Calculations on the intermetallic Ru2GaAl (110) surface (P4/mmm) (8.4 Å film) with DFT (PBE) yield an electronic DOS in a window of about ±0.2 eV centered on the Fermi energy of 0.968 states/eV per atom.

With revPBE, we obtain for the (100) surface of TiNiSi2 (titanium nickel silicide) (Pmn21) (3.8 Å film) an electronic DOS in a window of about ±0.2 eV centered on the Fermi energy of 0.629 states/eV per atom.

With RPBE, we obtain for the intermetallic AuCuAl2 (100) surface (P21/m) (18.6 Å film) an electronic DOS in a window of about ±0.2 eV centered on the Fermi energy of 0.248 states/eV per atom.

Calculations on the CSi3 (11-20) surface (R3m) (6.8 Å film) with r2SCAN meta-GGA yield an electronic DOS in a window of about ±0.2 eV centered on the Fermi energy of 0.196 states/eV per atom.

Calculations on the intermetallic AgIn (11-20) surface (P3m1) (8.2 Å film) with DFT (PBE) yield an electronic DOS in a window of about ±0.2 eV centered on the Fermi energy of 0.277 states/eV per atom.

Calculations on L12 PtFe3 (Pm-3m) with DFT-LDA yield an electronic DOS in a window of about ±0.2 eV centered on the Fermi energy of 1.297 states/eV per atom, an average electron speed at the Fermi level of 2.940 10⁵ m/s, a near-EF spin polarization of -33.21 % and a largest local magnetic moment (spin contribution) of 2.579 μ_B. Experiment gives it an ordered moment of 2.7 μB (ordered fcc, for Fe).

Calculations on the intermetallic NiPd (11-20) surface (R-3m) (6.7 Å film) with DFT (PBE) yield an electronic DOS in a window of about ±0.2 eV centered on the Fermi energy of 1.639 states/eV per atom, a near-EF spin polarization of -77.81 % and a largest local magnetic moment (spin contribution) of 0.877 μ_B.

With DFT (PBE), we obtain for a sheet of MoOS (P4/nmm) (2 layers) an electronic DOS in a window of about ±0.2 eV centered on the Fermi energy of 0.556 states/eV per atom.

With r2SCAN meta-GGA, we obtain for the intermetallic ThAg2 (11-20) surface (P6/mmm) (9.6 Å film) an electronic DOS in a window of about ±0.2 eV centered on the Fermi energy of 0.960 states/eV per atom.

Calculations on the intermetallic SrLa (11-20) surface (P-6m2) (9.6 Å film) with DFT (PBEsol) yield an electronic DOS in a window of about ±0.2 eV centered on the Fermi energy of 1.856 states/eV per atom.

With optB88-vdW, we obtain for the (110) surface of InBi (F-43m) (7.1 Å film) (remark: doubtful) an electronic DOS in a window of about ±0.2 eV centered on the Fermi energy of 0.127 states/eV per atom.

With DFT (PBEsol), we obtain for the intermetallic Ni3Al4 (001) surface (C2/m) (13.6 Å film) an electronic DOS in a window of about ±0.2 eV centered on the Fermi energy of 0.505 states/eV per atom.